We ran HSE06 on r2SCAN geometries on a Ga atom (bonded to 4 O; 2.78 Å from the defect) at interstitial H (charge -1; as a hydroxyl; nearest metals Ga at 2.5 Å, Ga at 2.5 Å, Ga at 2.8 Å, Ga at 2.9 Å and In at 3.0 Å) in InGaZnO4 with an amorphous structure (remark: such values missed their lab check; a learned potential made the glass; metals trap two of the electrons, and in HSE06 such forms are almost never as stable as charge +1; includes a lasting rearrangement of the glass) and found that its ⁷¹Ga quadrupole coupling constant (C_Q) is 17.0 MHz.